First-principles data

formula; symmetry; system; theory; density of states within about 0.4 eV of the Fermi level [states/eV per atom]
TaInSeS; Pmm2; m/n superlattice, m = 1, n = 1; revPBE; 0.422
Zr2TaTiSi4; Pm; m/n superlattice, m = 1, n = 1; r²SCAN; 0.381
TaNb2N3; Cm; -; WC; 0.108
Ta2W2CN; P2/m; -; SCAN; 0.441
TaNbC2; P-3m1; -; r²SCAN; 0.369
ordered CoNiSi1.5Ge0.5; Pm; -; GGA-PBEsol; 0.383
heazlewoodite (nickel subsulfide); -; -; GGA-PBEsol; 0.454
ZrMoN2; P-6m2; -; WC; 0.437